Calculated properties

According to harmonic transition-state theory on optB88-vdW//rev-vdW-DF2, *CH3CC + *O → *CH2CC + *OH on Mo(321) (remark: the same calculation in rev-vdW-DF2 missed its lab check on barriers) has a log10 of the forward rate constant in s⁻¹ (200 °C, per site at unit coverages) of -1.9, a log10 of the forward rate constant in s⁻¹ (300 °C, per site at unit coverages) of 0.6, a log10 of the forward rate constant in s⁻¹ (400 °C, per site at unit coverages) of 2.4 and a log10 of the backward rate constant in s⁻¹ (300 °C, per site at unit coverages) of 5.0.
At the harmonic transition-state theory on r2SCAN+rVV10//rev-vdW-DF2 level, the reaction RuCp2* → Ru(Cp)* + (Cp)* on Ru(0001) precovered with 7.5 H per nm² (slab area 1.59 × 10⁻¹⁴ cm² per cell) (remark: the same calculation in rev-vdW-DF2 missed its lab check on clean surfaces' barriers; DFT didn't follow the whole path; may be too fast, as any rise to the separated fragments isn't counted) shows a log10 of the forward rate constant in s⁻¹ (200 °C) of -2.2, a log10 of the forward rate constant in s⁻¹ (300 °C) of 0.4, a log10 of the forward rate constant in s⁻¹ (400 °C) of 2.2 and a log10 of the reaction probability per collision from the gas (300 °C, if the layer doesn't block it) of -3.9.